zinc-blende cadmium telluride (space group F4̄3m), Y-on-Cd substitution (Y_{Cd}), ground-state structure at each charge state q by DD-r²SCAN (remark: not checked against measurements) → one third of the trace of the isotropic elastic dipole tensor, Tr(P)/3, in the +1 charge state with the Fermi energy at the valence-band edge (positive if the defect expands the lattice) 5.1 eV
cubic boron nitride (BN) (space group F4̄3m), Ti-on-B substitution (Ti_{B}), ground-state structure at each charge state q by DD-r²SCAN (remark: not checked against measurements) → one third of the trace of the isotropic elastic dipole tensor, Tr(P)/3, in the +1 charge state with the Fermi energy at the valence-band edge (positive if the defect expands the lattice) 28.9 eV